Computed values

Ca$_{2}$CoFe$_{2}$N$_{3}$ [Pccn] was studied in r2SCAN, where its ΔE$_{f}$ equals -0.56 eV/atom. Within r2SCAN+rVV10, Rh$_{2}$OS$_{2}$ [P2$_{1}$/c] is found to have a ΔE$_{f}$ of -0.64 eV/atom.